With LAK ΔSCF on r2SCAN geometries, we obtain for an In atom (neighbours O at 2.03, 2.09, 2.11, 2.22 and 2.26 Å; nearest metal Zn at 3.07 Å; 2.07 Å from the defect) at an O vacancy (charge +2; the missing O was bonded to 3 In; nearest metals In at 2.1 Å, In at 2.2 Å, In at 2.2 Å, Zn at 3.0 Å and In at 3.2 Å) in amorphous InGaZnO4 (remark: not checked against measurements; a learned potential made the glass; without the cell's charged background, about 0.2 eV higher per unit of positive charge) an In 3d core-level binding energy shift relative to the In average in the defect-free film of 0.27 eV.
With ωB97M-V//r2SCAN+rVV10, we obtain for adsorbed NH on alpha-cristobalite SiO₂(101), 4.9 single SiOH/nm² (coverage 0.61 per nm², reacted: NH2 (with H from the surface, on O)) (remark: the same calculation in r2SCAN+rVV10 missed its lab check; other products may be lower) a reactive adsorption energy E_ads vs. gas-phase adsorbate (more negative = stronger binding) of -1.99 eV.